Calculated properties

trigonal TiPdZn intermetallic (space group P-3m1) was studied in r2SCAN, where its electronic density of states at the Fermi level N(E_F) equals 0.35 per eV per atom.
Within r2SCAN, Ca3Rh2Ga4 (space group C2/m) is found to have an electronic density of states at the Fermi level N(E_F) of 0.39 per eV per atom.
orthorhombic Ca2PtSn3 intermetallic (space group Fmmm) was studied in r2SCAN, where its electronic density of states at the Fermi level N(E_F) equals 0.36 per eV per atom.
Within r2SCAN, tetragonal YSc2AuN (yttrium scandium gold nitride) (space group P4/mmm) is found to have an electronic density of states at the Fermi level N(E_F) of 0.59 per eV per atom.
cubic TaMnFeAl intermetallic (space group F-43m) was studied in r2SCAN, where its electronic density of states at the Fermi level N(E_F) equals 0.38 per eV per atom.
Within r2SCAN, tetragonal Sr8La intermetallic (space group I4/mmm) is found to have an electronic density of states at the Fermi level N(E_F) of 0.92 per eV per atom.
Within r2SCAN, hexagonal La3IrPt2Sn3 intermetallic (space group P-62m) is found to have an electronic density of states at the Fermi level N(E_F) of 0.30 per eV per atom.
Within r2SCAN, orthorhombic MgSi (magnesium silicide) (space group Pnma) is found to have an electronic density of states at the Fermi level N(E_F) of 0.27 per eV per atom.
monoclinic Tl2Mn2InSe6 (thallium manganese indium selenide) (space group C2/m) was studied in r²SCAN+rVV10, where its electronic density of states at the Fermi level N(E_F) equals 0.32 per eV per atom.
Within r2SCAN, monoclinic K3Cu8S6 (potassium copper sulfide) (space group C2/m) is found to have an electronic density of states at the Fermi level N(E_F) of 0.34 per eV per atom.
Within r2SCAN, tetragonal LaIr2SnAs (lanthanum iridium tin arsenide) (space group P4/nmm) is found to have an electronic density of states at the Fermi level N(E_F) of 0.33 per eV per atom.
La2Pd3InGa4 (space group P-4m2) was studied in r2SCAN, where its electronic density of states at the Fermi level N(E_F) equals 0.51 per eV per atom.
Within r2SCAN, tetragonal Sr2PtAu3Ge4 (strontium platinum gold germanide) (space group P-4m2) is found to have an electronic density of states at the Fermi level N(E_F) of 0.45 per eV per atom.
Within r2SCAN, orthorhombic Sr5Pb4 intermetallic (space group Pnma) is found to have an electronic density of states at the Fermi level N(E_F) of 0.70 per eV per atom.
Within r²SCAN+rVV10, monoclinic La6Ru2PtCl3 (lanthanum ruthenium platinum chloride) (space group C2/m) is found to have an electronic density of states at the Fermi level N(E_F) of 0.35 per eV per atom.
Within r2SCAN, monoclinic Sr2Ag3Sn2 intermetallic (space group C2/m) is found to have an electronic density of states at the Fermi level N(E_F) of 0.24 per eV per atom.
Within r²SCAN+rVV10, tetragonal PdTeI (space group P4_2/mmc) is found to have an electronic density of states at the Fermi level N(E_F) of 0.31 per eV per atom.
tetragonal Zr4InGe7 (zirconium indium germanide) (space group I-4m2) was studied in r2SCAN, where its electronic density of states at the Fermi level N(E_F) equals 0.23 per eV per atom.
SrIr3Si2 (space group P6/mmm) was studied in r2SCAN, where its electronic density of states at the Fermi level N(E_F) equals 0.32 per eV per atom.
VCo3Pt12 (space group P4/mmm) was studied in r2SCAN, where its electronic density of states at the Fermi level N(E_F) equals 0.91 per eV per atom.
Within r²SCAN+rVV10, monoclinic La4Bi3Se (lanthanum bismuth selenide) (space group P2/c) is found to have an electronic density of states at the Fermi level N(E_F) of 0.33 per eV per atom.
Within r2SCAN, NiPdSn (space group P21/m) is found to have an electronic density of states at the Fermi level N(E_F) of 0.42 per eV per atom.
Within r2SCAN, tetragonal ZrTi2Al2 intermetallic (space group P4/mbm) is found to have an electronic density of states at the Fermi level N(E_F) of 0.71 per eV per atom.
Within r2SCAN, orthorhombic Ni2SiAs (space group Pbca) is found to have an electronic density of states at the Fermi level N(E_F) of 0.36 per eV per atom.
monoclinic SrCu3Sb2 (strontium copper antimonide) (space group C2/m) was studied in r2SCAN, where its electronic density of states at the Fermi level N(E_F) equals 0.24 per eV per atom.
Within r2SCAN, Ni5Ir4Si4 (space group I4/m) is found to have an electronic density of states at the Fermi level N(E_F) of 0.58 per eV per atom.
Within r2SCAN, monoclinic Y2NiPd intermetallic (space group P2_1/m) is found to have an electronic density of states at the Fermi level N(E_F) of 0.71 per eV per atom.
VAu (space group C2/m) was studied in r2SCAN, where its electronic density of states at the Fermi level N(E_F) equals 0.60 per eV per atom.
Within r²SCAN+rVV10, monoclinic Ba6Pt2NBr3 (space group C2/m) is found to have an electronic density of states at the Fermi level N(E_F) of 0.44 per eV per atom.
triclinic Mg2Ru7O18 (magnesium ruthenium oxide) (space group P-1) was studied in r2SCAN, where its electronic density of states at the Fermi level N(E_F) equals 0.13 per eV per atom.
Within r2SCAN, trigonal Ho7Co6Sn23 intermetallic (space group P-3m1) is found to have an electronic density of states at the Fermi level N(E_F) of 0.26 per eV per atom.
Within r2SCAN, tetragonal HfTa3Mn4 intermetallic (space group P4/mmm) is found to have an electronic density of states at the Fermi level N(E_F) of 0.56 per eV per atom.